CaCoNiSi2 (space group I-4) by PBEsol+SOC (remark: doubtful: it includes the strain energy of another functional's geometry) -> configurational energy (I4̄m2 ordering taken as zero) -8.297 meV/atom
Ag₂InSbSe₄ (space group Fmmm) by HSE06 (remark: doubtful: it includes the strain energy of another functional's geometry) -> configurational energy (I4̄m2 ordering taken as zero) 69.31 meV/atom
As₅BGa₂In₂ (space group Imm2), Imm2 ordering, 60% unlike pairs by PBEsol (remark: doubtful: it relaxed to a cell whose proportions differ from the given one's by over 8%) -> configurational energy (I4̄m2 ordering taken as zero) -2.452 meV/atom
Al₂Ga₂InP₅ (space group C222₁) by HSE06 -> configurational energy (I4̄m2 ordering taken as zero) -4.444 meV/atom
AgCaSi₂Zn (space group C2) by HSE06 (remark: doubtful: it includes the strain energy of another functional's geometry) -> configurational energy (I4̄m2 ordering taken as zero) -0.417 meV/atom
Ga₂HfZr (space group I4₁md) by PET-MAD-S 1.6 (machine-learned potential) -> configurational energy (I4̄m2 ordering taken as zero) 0.381 meV/atom
CoRhScSi₂ (space group C2) by BEEF-vdW (remark: doubtful: it includes the strain energy of another functional's geometry) -> configurational energy (I4̄m2 ordering taken as zero) -7.515 meV/atom
CaFeP₂Rh (space group C2) by HSEsol (remark: doubtful: it includes the strain energy of another functional's geometry) -> configurational energy (I4̄m2 ordering taken as zero) -28.71 meV/atom
CCrHfN (space group Fdd2) by r²SCAN+rVV10 (remark: doubtful: it includes the strain energy of another functional's geometry) -> configurational energy (I4̄m2 ordering taken as zero) -9.644 meV/atom